Computed values

## hexagonal AlIn2P3 (space group P6_322)
r²SCAN results
remark: doubtful: the cell and its end members may not have kept one structure
enthalpy of mixing ΔH_mix from the P63/mmc end members AlP and InP: 80.99 meV per atom